tetragonal Rh1 Ti2 (I4/mmm, #139), Na_{Ti}, 1 in 18 by DFT-r2SCAN -> substitution energy 3.43 eV
monoclinic Br2 Cl4 Rb2 Zr1 (C2/m, #12), Y_{Zr}, 1 in 4 by DFT-r2SCAN -> substitution energy 1.18 eV
monoclinic ordered Cd0.4Zn0.6S (C2, #5), Hg_{Zn} (site 2 of 2), 1 in 9 by DFT-HSE06 (remark: doubtful: it includes the strain energy of another functional's geometry) -> substitution energy 1.49 eV
monoclinic Cu2 Ge1 Pd6 (C2/m, #12), As_{Ge}, 1 in 4 by SG4 (remark: doubtful: it includes the strain energy of another functional's geometry) -> substitution energy 0.62 eV